## O_i near the SiO2/Al0.25Ga0.75N interface, both polar faces of Al0.25Ga0.75N, 0.4 Å into the amorphous SiO2 from interface 2, the N face, (000-1), of Al0.25Ga0.75N against SiO2, bonded to 1 N + 1 Si at charge +1, bonded to 1 Al + 1 Ga + 1 Si at charge -2
DFT (r2SCAN) results
remark: one site in one model; includes a wider rearrangement of the stack; the same calculation in HSE06 missed its lab check
(+1/0) charge transition level above the VBM of Al0.25Ga0.75N: 0.39 eV

## H_i near the Si3N4/Al0.25Ga0.75N interface, both polar faces of Al0.25Ga0.75N, a-Si3N4 on N-face Al0.25Ga0.75N(000-1), interface 2, 5.7 Å into the Si3N4, q = +1: bonded to 1 N, q = -1: bonded to 1 Si
hybrid DFT (HSE06) results
remark: one site in one model; one charge is only metastable; its rebonding leaves an atom further out short of a bond; the H stays a proton, with its electrons on the stack's own atoms; this method missed its lab check
(+1/0) charge transition level above the VBM of Al0.25Ga0.75N: 4.55 eV
distance below the Al0.25Ga0.75N CBM of the Fermi level at which charge states +1 and 0 have equal formation energy: -0.83 eV
thermodynamic transition level ε(+1/0) relative to the valence band maximum of amorphous Si3N4: 3.84 eV
(+1/0) charge transition level below the CBM of amorphous Si3N4: 0.61 eV

## H interstitial defect near the Al2O3–Al0.25Ga0.75N(0001) interface, interface 1: amorphous Al2O3 on the (0001) Ga-terminated face of Al0.25Ga0.75N, site 4.8 Å into the Al2O3, bonded to 1 O at q = +1, to 1 Al at q = -1
hybrid DFT (HSE06) results
remark: one site in one model; this method missed its lab check
(+1/-1) charge transition level above the VBM of Al0.25Ga0.75N: 3.27 eV
distance below the Al0.25Ga0.75N CBM of the Fermi level at which charge states +1 and -1 have equal formation energy: 0.45 eV
thermodynamic transition level ε(+1/-1) relative to the valence band maximum of amorphous Al2O3: 3.88 eV
(+1/-1) charge transition level below the CBM of amorphous Al2O3: 1.56 eV